At the DFT (PBEsol) level, rhombohedral Ba$_{2}$AuCu (space group R3m) shows a volume per atom of 36.0 Å^3/atom.

At the PET-OMAD-S (machine-learned potential) level, NbRhAg2 (space group P4/mmm) shows a volume per atom of 16.1 Å^3/atom.